DFT results

According to DFT-PBEsol, a Si-on-Al substitution in Al1 Pd1 Pt1 (space group Pnma, No. 62) (1 in 8) has a mean density of states in a window of roughly ±0.4 eV centred on EF of 0.333 states/eV per atom.
According to PBEsol+SOC, the (11-20) surface of Au1 Cr1 Te2 (space group R-3m, No. 166) (3.9 Å film) has a mean density of states in a window of roughly ±0.2 eV centred on EF of 0.428 states/eV per atom, a maximum site-projected spin moment of 3.177 μB and a maximum magnitude of the site-projected orbital moment of 0.016 μB.
According to MVS, the (100) surface of MgPt4Pd4 (space group I4/mmm) (8.3 Å film) has a workfunction of 4.76 eV.
According to DFT-PBEsol, a slab model of the (100) surface of Hf4 Se1 (about 8 Å thick, with Sn for the outermost Hf) has a workfunction of 4.46 eV.
At the r2SCAN+D3(BJ) level, a Pb-on-vanadium substitution (4-fold site) in β-V2O5 (1 in 8) shows an energy of substitution of 7.54 eV.
According to DFT-PBEsol, a (010) film of TaW2Mo (about 11 Å thick (on the ordered crystal's own axes), with Nb for the outermost Mo) has a mean density of states in a window of roughly ±0.2 eV centred on EF of 0.704 states/eV per atom.
According to DFT-r2SCAN, Ge2 N8 Si1 Sn3 (space group Cm, No. 8) has a hole eff. mass (directional harmonic avg.) of 0.784 m0, a G_Hill of 130.5 GPa, an E_VRH of 325.5 GPa, a mixing energy relative to Sn3Ge3N8 and Sn3Si3N8 in the Imm2 structure of -7.636 meV atom⁻¹, a Poisson's ratio (Voigt–Reuss–Hill average) of 0.247 and a HV (empirical estimate) of 19.71 GPa.
According to DFT-PBEsol, the (010) surface of Ba4 Br5 Sb1 (space group C2/m, No. 12) (7.4 Å film) has a computed band gap of 0.81 eV.